r²SCAN+rVV10 gives wz-AlN:B (16.7 at.% of cations) with B in unbroken [0001] columns (Al₄₀B₈N₄₈ supercell, cell shape and volume relaxed to zero stress) a longitudinal sound speed along c at open circuit of 11.11 km/s. r2SCAN meta-GGA predicts that diffusion of the Al vacancy along the coincidence interface of Al3Sc(111) with Si-terminated 3C-SiC(111) (4:13 coincidence cell, rotation angle 13.9°, SiC strained by 4.1% and 4.1%) (remark: this method missed its lab check; an idealized interface) has a segregation energy from the same defect in bulk Al3Sc (negative if bound) of -0.77 eV. scalar-relativistic r²SCAN gives an isolated pair of neutral Ar and V atoms (lowest electronic state found, head-on collision, by centre-of-mass energy) (remark: not checked against measurements; r2SCAN's free V atom has a configuration that isn't the lowest in CCSD(T)) a distance of closest approach (at 1 eV) of 2.067 Å, a distance of closest approach (at 3 eV) of 1.825 Å, a distance of closest approach (at 10 eV) of 1.540 Å, a distance of closest approach (at 30 eV) of 1.256 Å, a distance of closest approach (at 100 eV) of 0.939 Å and a distance of closest approach (at 300 eV) of 0.710 Å. ωB97M-V/SMD//B3LYP-D4 predicts that the aqueous cleavage of the Si-N bond of SiF2-NH in the ring SiF2NH(SiH2NH)2 (a cluster model of silicon nitride) by water (model with 3 extra explicit waters, reacting associatively in pure water) (remark: this method missed its lab check) has an electronic energy of the reactant complex relative to the separated reactants of -25.1 kJ/mol, an electronic energy of the first transition state relative to the separated reactants (Si-O forms) of -7.3 kJ/mol, an electronic energy of the first intermediate relative to the separated reactants (adduct) of -15.2 kJ/mol, an electronic energy of the second transition state relative to the separated reactants (H transfer) of 1.9 kJ/mol, an electronic energy of the second intermediate relative to the separated reactants (adduct) of -33.7 kJ/mol and an electronic energy of the third transition state relative to the separated reactants (2 H transfers) of -9.9 kJ/mol.